[PET-OMat-S (machine-learned potential)] La4Ni3Ir (#6): polycrystalline transverse sound velocity = 1.246 km/s, Debye temperature from elastic wave velocities = 138.9 K